## bare CuO(111), reaction Cu(hfac)* + Hhfac(g) → Cu(hfac)2* + H* (on O) at a top Cu atom (originally bonded to 3 O), 1.39 nm² cell
HSE06-D3(BJ)//r2SCAN+rVV10 results
remark: not checked against measurements; a state may be metastable; crowded by its periodic images; r2SCAN+rVV10 distorts this crystal's cell
ΔE_uptake of the ligand: -0.75 eV

## gaseous SnCl3(OAc), name: (acetato)trichlorotin
ωB97M-V without VV10//ωB97X-D3(BJ) results
μ: 4.23 D

## gaseous InCl3(OMe2)⁺, doublet, cation of: trichloro(dimethyl ether)indium
ωB97X-D3(BJ) results
most positive spin population of an individual chlorine atom from Hirshfeld analysis: 0.50
Hirshfeld spin population on the dimethyl ether ligand: 0.00

## SiHOCH₃ bound to the Si-terminated (210) face of HfSi (unit cell with b < c < a)
RPBE//rev-vdW-DF2 results
remark: the same calculation in rev-vdW-DF2 missed its lab check
formation energy with CH₄(g), H₂O(g), SiH₄(g) and H₂(g) as reference species: 0.36 eV

## Si₂Cl₆* dissociation to 2 SiCl₃* on the Si termination of NbSi₂(101̄2)
r2SCAN+rVV10//rev-vdW-DF2 results
remark: the same calculation in rev-vdW-DF2 missed its lab check; the path may rise further; only an estimate, as no saddle converged
ETS − EIS, with the adsorbed reactant as initial state: 0.32 eV
transition-state energy relative to the gas-phase reactant: -0.22 eV

## a free-standing (011) film of 4 cation layers cut from polar orthorhombic (Pmn21) HfO2, indexed on a 3.4 × 5.1 × 3.8 Å cell, bare, faces named by its polarization as cut
r2SCAN+rVV10 results
remark: not checked against measurements; the film left that phase as it relaxed, and what it became depends on the search
excess stress per surface in the direction of the 6.81 Å cell edge (positive values tensile): 6.04 N/m
excess in-plane normal force per unit width per face perpendicular to the 6.81 Å cell edge (positive in tension): -0.51 N/m
magnitude of the excess shear stress per face along the 6.81 Å cell edge: 1.73 N/m

## gas-phase dissociation Nb(NtBu)(OH)⁺ → Nb(OH)⁺ + NtBu
ωB97M-V//ωB97X-D3(BJ) results
remark: not checked against measurements
E_diss at 0 K: 5.42 eV

## In-Ga-Zn oxide (amorphous, 3:1:2 metal atomic ratio), O atom (bonded to 3 In and 1 Zn; 2.72 Å from the defect) at interstitial H (charge -1; as a hydroxyl; nearest metals Zn at 2.4 Å, Zn at 2.4 Å, Zn at 2.5 Å, In at 2.8 Å and In at 2.9 Å)
LAK on r2SCAN geometries results
remark: such values missed their lab check; a learned potential made the glass; metals trap two of the electrons, and in HSE06 such forms are almost never as stable as charge +1
¹⁷O NMR quadrupolar coupling parameter C_Q: 1.92 MHz